DFT-LDA gives a two-dimensional crystal of PbSnO₂ (P4mm, #99) (2 monolayers) (remark: doubtful) an electron affinity χ of 4.27 eV.

rVV10 predicts that PbZnO₂ (P4mm, #99) (remark: doubtful) has a conduction-band effective mass of 0.38 m0.